DFT-r2SCAN predicts that Bi on C's site in C in Fd-3m (neutral, 1 unpaired electron) has a shortest Bi–C interatomic distance of 1.97 Å, a Bi–C stretching force constant for the nearest C atom of 31.8 eV/Å², a bismuth–carbon separation for the 2nd through 4th closest neighboring carbon atoms of 1.98 Å and a bond-stretching force constant between bismuth and each of its 2nd to 4th closest carbon atoms of 29.4 eV/Å².